Calculated properties

| crystal | symmetry | case | theory | remark | result |
|---|---|---|---|---|---|
| Pb4STe3 | #166 | -3% biaxial strain parallel to (0001) | r2SCAN meta-GGA | - | lattice constant a 4.387 Å; lattice constant c 91.26 Å; density 8.147 g/cm³; mean distance to the nearest neighbour 3.153 Å; shortest distance from Te to its first shell of neighbours 3.218 Å; longest distance from Te to its first shell of neighbours 3.228 Å |
| HfVSe2Te2 | #8 | - | rVV10 | - | net magnetic moment 0.21 μB per atom |
| Sr2NiTaO6 | #225 | - | WC | - | density of states within about 0.2 eV of the Fermi level 0.150 states/eV per atom; spin polarisation near the Fermi level 99.32 %; largest spin moment on one atom 0.828 μB |
| PbZnSe2 | #166 | P = 1.5 GPa | DFT (PBEsol) | - | volume 22.4 Å³ per atom |
| ZrMo2SnTe8 | P2/m | at 4 GPa | r²SCAN+rVV10 | - | density of states within about 0.4 eV of the Fermi level 0.565 states/eV per atom |
| NbMo2S3Te2Se | #8 | - | DFT-LDA | doubtful: it includes the strain energy of another functional's geometry | formation energy -0.82 eV per atom |
| HfZn3Ga3 | #166 | -1.5% biaxial strain in (0001), no Poisson relaxation | r2SCAN meta-GGA | - | density of states within about 0.2 eV of the Fermi level 0.243 states/eV per atom; energy relative to the unstrained cell 6.449 meV/atom; mean in-plane stress, positive in tension -4.074 GPa |
| CrRuP | #62 | P = 2.5 GPa | r2SCAN meta-GGA | - | lattice constant a 6.140 Å; lattice constant b 3.758 Å; lattice constant c 6.868 Å; density 7.714 g/cm³; mean distance to the nearest neighbour 2.364 Å; shortest distance from P to its first shell of neighbours 2.281 Å |